Simulation summary

* monoclinic Rh<sub>2</sub>Ti<sub>2</sub>Zn<sub>3</sub> [C2/m]: DFT (r2SCAN) formation energy per atom -0.54 eV atom⁻¹
* tetragonal CNO<sub>2</sub>Y<sub>4</sub> [I4/mmm]: DFT (r2SCAN) formation energy per atom -2.27 eV atom⁻¹
* triclinic C<sub>18</sub>H<sub>22</sub>Br<sub>4</sub>Hg<sub>2</sub>S<sub>2</sub> [P-1]: r²SCAN+rVV10 formation energy per atom -0.13 eV atom⁻¹
* orthorhombic CuFrS<sub>3</sub>Zr [Cmcm]: DFT (r2SCAN) formation energy per atom -1.47 eV atom⁻¹
* orthorhombic LaO<sub>4</sub>ScSr [Cmc2<sub>1</sub>]: DFT (r2SCAN) formation energy per atom -3.56 eV atom⁻¹
* Cs2NpF6 [P-3m1]: DFT (r2SCAN) formation energy per atom -3.62 eV atom⁻¹
* monoclinic Br<sub>8</sub>NaSbSr<sub>2</sub> [P2/m]: r²SCAN+rVV10 formation energy per atom -1.67 eV atom⁻¹
* orthorhombic AgCeEuTe<sub>3</sub> [Cmcm]: r²SCAN+rVV10 formation energy per atom -1.41 eV atom⁻¹